crystal  symmetry  case  functional  remark  result
rhombohedral HgBe$_3$S$_3$Se  R3m, No. 160  -2% strain applied along the [11$\bar{2}$0] axis  DFT-HSE06  -  calculated smallest direct gap 2.090 eV
LaCuO  P4/nmm  -  HISS  -  volume 20.4 Å³ per atom
cubic Sc$_3$Si  Pm$\bar{3}$m, No. 221  lattice parameters set to Sc$_3$Ga values  TPSS  -  density of states within about 0.2 eV of the Fermi level 1.759 states/eV per atom; mean Fermi velocity 2.129 10⁵ m/s
monoclinic CuSn  P2$_1$/m, No. 11  -  DFT-PBEsol  -  lattice constant a 3.761 Å; lattice constant b 4.013 Å; lattice constant c 5.073 Å; density 8.511 g/cm³; mean distance to the nearest neighbour 2.569 Å; β of the conventional cell 111.7 °
tetragonal LuInGa$_2$N$_4$  I$\bar{4}$, No. 82  -  DFT-PBEsol  without LO-TO splitting  highest zone-center phonon 623 cm⁻¹
RbMgH2F  P4/mmm  -  DFT-r2SCAN  -  lowest optical phonon at the zone centre (negative if imaginary) 165.0 cm⁻¹; mean electronic relative permittivity 2.858; long-wavelength refractive index (mean over directions) 1.691; birefringence (extraordinary less ordinary index) -0.079
tetragonal Sr$_2$GaO$_4$  I4/mmm, No. 139  -  DFT (LDA)  -  formation energy -2.62 eV per atom
trigonal Pd$_9$AlSn$_2$  P$\bar{3}$m1, No. 164  -  DFT-HSE06  -  volume 15.5 Å³ per atom
trigonal Cu$_3$Co$_4$Ge$_2$  P$\bar{3}$m1, No. 164  -  PBEsol+SOC  -  magnetic moment 0.20 μB per atom
orthorhombic YCu$_2$Ag$_2$Zn$_2$  Imm2, No. 44  -  AM05  -  density of states within about 0.4 eV of the Fermi level 0.427 states/eV per atom
monoclinic CdZnSSe  Pm, No. 6  -  DFT-PBEsol  doubtful  static dielectric constant 10.1
trigonal Cs$_2$YLuS$_4$  P$\bar{3}$m1, No. 164  -  PET-MAD-S 1.6+D3(BJ) (machine-learned potential)  -  formation energy -2.24 eV per atom